At the r²SCAN level, the 12 non-hydroxyl O atoms (those within 4 Å of the defect) at interstitial H (charge +1; as a hydroxyl; nearest metals Zn at 2.3 Å, In at 2.4 Å, In at 2.4 Å, In at 2.6 Å and In at 3.7 Å) in a-In-Zn-O (cation ratio In:Zn = 5:1) (remark: not checked against measurements; a learned potential made the glass; without the cell's charged background, about 0.2 eV higher per unit of positive charge) shows a mean initial-state O 1s binding-energy shift (relative to the same atoms without the defect) of 0.11 eV.